{"formula": "La3YBi3Sb", "sg": "Amm2", "xc": "r²SCAN", "density of states within about 0.4 eV of the Fermi level [states/eV per atom]": 0.124, "energy of mixing from La3YSb4 and La3YBi4 in the Cmmm structure [meV/atom]": 1.950}
{"formula": "Ti2AlC", "sg": "R3m", "case": "neutral aluminum vacancy defect, relative to the pure elements, supercell of 64 atoms", "xc": "optB88-vdW", "remark": "doubtful: it includes the strain energy of another functional's geometry", "formation energy [eV]": 2.7}
{"formula": "BaSr2Ga2Si2", "sg": "Immm", "xc": "GGA-PBEsol", "density of states within about 0.2 eV of the Fermi level [states/eV per atom]": 0.395, "shear modulus (Hill average) [GPa]": 33.31, "Young's modulus (Hill average) [GPa]": 80.54, "Poisson's ratio (Hill average)": 0.209, "longitudinal speed of sound in a polycrystal [km/s]": 4.527, "transverse speed of sound in a polycrystal [km/s]": 2.746}
{"formula": "MgPd6Ga8", "sg": "R-3", "case": "(0001) surface, 10.3 Å film", "xc": "GGA-PBEsol", "remark": "doubtful", "density of states within about 0.2 eV of the Fermi level [states/eV per atom]": 0.310}
{"formula": "Ag5SnSe6", "sg": "C2/m", "case": "neutral selenium antisite on the silver site (site 3 of 3), relative to the pure elements, supercell of 36 atoms", "xc": "r²SCAN", "formation energy [eV]": 0.6}
{"formula": "CaMgS2", "sg": "Cmcm", "case": "(001) face, 16.4-Å-thick slab", "xc": "WC", "remark": "doubtful: it includes the strain energy of another functional's geometry", "surface energy [J/m2]": 0.4}
{"formula": "V12Al3Ge", "sg": "Pmmm", "case": "neutral vanadium antisite on the aluminum site (site 2 of 2), 32 atoms per supercell", "xc": "WC", "density of states within about 0.4 eV of the Fermi level [states/eV per atom]": 1.290}
{"formula": "IrNi5", "sg": "Amm2", "case": "(010) face, 7.6-Å-thick slab", "xc": "HSE", "remark": "doubtful: it includes the strain energy of another functional's geometry", "surface energy [J/m2]": 1.9}